Calculations on ordered In0.5Al0.5BP2 (No. 6) with PET-OMat-S (machine-learned potential) yield a bulk modulus of 91 GPa.